Simulation summary

| Crystal | Symmetry | Case | Theory | Unit-cell parameter a [Å] | Lattice constant c [Å] | Mean dopant–neighbour distance over the 4 closest atoms [Å] | per-atom volume change ΔV/V0 [%] |
|---|---|---|---|---|---|---|---|
| trigonal ordered Mg0.5Zn0.5O | P3m1 | Li_Zn center, under +0.8% of biaxial strain in the (0001) plane, 1 in 9 | DFT (PBE) | 3.326 | 5.133 | 2.032 | -0.595 |